We ran HSE06+BSE on boron nitride (BN) (P-6m2, #187) and found that its binding energy of the lowest direct exciton is 0.823 eV, its energy of the lowest bright exciton is 5.049 eV and its refractive index at 589 nm with excitons is 2.120. Experiment gives BN (hBN, P63/mmc) an exciton binding energy of 149 meV (single crystal, optical absorption and cathodoluminescence). Experiment gives BN (zinc blende, F-43m) a refractive index of 2.1 (300 K, infrared).
We ran DFT (PBEsol) on the (100) face of iridium tetrafluoride (IrF4) (Fdd2, #43) (9.4 Å thick layer) (remark: doubtful) and found that its work function is 7.18 eV.